With a study of an altermagnet's splitting in HSE06 (with r2SCAN+rVV10's k-mesh correction), we obtain for orthorhombic Co2RhCl6 in Pnnm an average altermagnetic spin splitting (HSE06) of 0.198 eV.
Calculations on Na3GaGeO5 in P212121 with r2SCANh yield a ΔHf of -1.99 eV/atom.
Calculations on rhombohedral CsAgCd3S4 in R3m with r²SCAN yield a calculated Eg of 0.26 eV.
Calculations on tetragonal LaGdCuO4 in I4mm with r²SCAN yield a magnetic moment per atom of 0.00 μ_B/atom.
Calculations on A15 V3Ir (element: N) with r²SCAN yield an average N binding energy at interstitial sites of 0.93 eV/atom, a ΔV/V0 on N insertion of 34.0 %, a number of N atoms inserted per formula unit of 3, an energy above the convex hull of competing phases when fully loaded with nitrogen of 441 meV/atom and a magnitude of ΔV per incorporated N atom of 6.1 Å^3.
With r2SCAN+U, we obtain for triclinic LiMgVF7 in P1 a calculated Eg of 1.15 eV.
With r²SCAN, we obtain for Ca2LaH7 in P3m1 a magnetic moment per atom of 0.00 μ_B/atom.
With r2SCAN+U, we obtain for Rb2FeO3 in Ama2 a cell volume per atom of 19.1 Å^3/atom.